Simulation summary

D03 Fe3Ge, Co_Ge, 1 in 8 by optB88-vdW (remark: doubtful: it includes the strain energy of another functional's geometry) -> substitution energy 0.47 eV
Mg5Pd [P31m, #157], Pt_Pd, 1 in 12 by PET-OMat-S (machine-learned potential) -> substitution energy -0.47 eV